Simulation summary

Task: estimate the MACE-MPA-0 (machine-learned potential) result for Rb in Fddd, orthorhombic (remark: doubtful: it relaxed to a cell whose proportions differ from the given one's by over 8%).
Answer: E − E_bcc 47.44 meV atom⁻¹

Task: estimate the GFN1-xTB (tight binding) result for Nb in Fddd (remark: doubtful: it relaxed to a cell whose proportions differ from the given one's by over 8%).
Answer: E − E_bcc 73.84 meV atom⁻¹